Formula	System	Method	Remark	Core-level C 1s binding-energy shift (relative to C bonded to 2 H, N and C in gaseous Hf(NEt2)4, a mean over 8 such atoms) [eV]
hydroxyl-covered monoclinic HfO2(-111) with OH densities of 2.3 nm⁻² (terminal) and 2.3 nm⁻² (bridging)	C atom (in C8H21HfN2O; bonded to 2 H, N and C; one of 4 alike) of the adsorbed product of the step O-Hf(NEt2)3* + H2O → O-Hf(NEt2)2(OH)* + HNEt2 (earlier: Hf(NEt2)4 binds at O-H and loses NEt2 as HNEt2), at a coverage of 0.76/nm²	PBEsol ΔSCF on r2SCAN+rVV10 geometries	not checked against measurements; the product may have lower forms	0.04